DFT results

harmonic transition-state theory on RPBE//rev-vdW-DF2 predicts that the reaction Ru(dmbd)(CO)* → Ru(CO)* + dmbd* on Ru(10-15) (dmbd: 2,3-dimethylbutadiene) (remark: the saddle has no imaginary mode on a rigid slab; the barrier may be too low, as DFT didn't follow the whole path) has a log10 of the forward rate constant in s⁻¹ at 200 °C of 9.2, a log10 of the forward rate constant in s⁻¹ at 300 °C of 9.9, a log10 of the forward rate constant in s⁻¹ at 400 °C of 10.4 and a base-10 logarithm of the per-site reverse rate constant in s⁻¹ at 300 °C and unit coverages of 4.8.
harmonic transition-state theory on optB88-vdW//rev-vdW-DF2 predicts that the reaction Rh(cyclo[C(CH2)CHCHCHCH])* → Rh* + cyclo[C(CH2)CHCHCHCH]* on Rh(111) (remark: the same calculation in rev-vdW-DF2 missed its lab check on barriers; the saddle has no imaginary mode on a rigid slab) has a log10 of the forward rate constant in s⁻¹ at 200 °C of 8.9, a log10 of the forward rate constant in s⁻¹ at 300 °C of 9.6, a log10 of the forward rate constant in s⁻¹ at 400 °C of 10.1 and a base-10 logarithm of the per-site reverse rate constant in s⁻¹ at 300 °C and unit coverages of 9.2.